PBE+rVV10L run on Ag2CuSn (Pmn21) (remark: doubtful: it includes the strain energy of another functional's geometry) finished: formation energy = 0.02 eV/atom
RPBE run on Al1 In3 N4 (No. 156) (remark: doubtful: it includes the strain energy of another functional's geometry) finished: formation energy = -0.05 eV/atom
r2SCAN run on C1 In2 O1 (No. 160) (remark: doubtful: it includes the strain energy of another functional's geometry) finished: formation energy = -0.21 eV/atom
r2SCAN run on NaCl-type SnSe finished: formation energy = -0.41 eV/atom [expt.: SnSe (Pnma): formation enthalpy -88.7 kJ/mol (298.15 K)]
PET-OMAD-S (machine-learned potential) run on Pd4 S3 Se5 (No. 146) finished: formation energy = -0.29 eV/atom
PW91 run on Pb2 S1 Se1 (No. 129) (remark: doubtful: it includes the strain energy of another functional's geometry) finished: formation energy = -0.56 eV/atom
MACE-MPA-0 (machine-learned potential) run on Al1 N4 Sc2 Y1 (No. 10) finished: formation energy = -1.55 eV/atom
PBE+D3(BJ) run on S5 Se1 Sn3 (No. 8) finished: formation energy = -0.50 eV/atom
PET-OMAD-S+D3(BJ) (machine-learned potential) run on Cs1 K3 Se6 (No. 8) finished: formation energy = -0.84 eV/atom
PBE+D3(BJ) run on thortveitite-type In₂Ge₂O₇ (No. 12) (remark: doubtful: it includes the strain energy of another functional's geometry) finished: formation energy = -1.58 eV/atom
PBE run on Ni1 Ru1 Si4 (No. 12) finished: formation energy = -0.38 eV/atom
MACE-MPA-0 (machine-learned potential) run on AlRhTa2O8 (Imm2) finished: formation energy = -2.57 eV/atom
PBE run on Cd4 Se1 Te3 (No. 8) finished: formation energy = -0.49 eV/atom
PET-MAD-S 1.6 (machine-learned potential) run on Cu2 Ti1 Zr1 (No. 8) finished: formation energy = -0.09 eV/atom
PBE+D3(BJ) run on Pt1 S2 Se2 Sn1 (No. 12), freestanding sheet, 1 monolayer finished: formation energy = -0.32 eV/atom
PW91 run on Sr3Ta2NbO9 (P-3m1) (remark: doubtful: it includes the strain energy of another functional's geometry) finished: formation energy = -2.94 eV/atom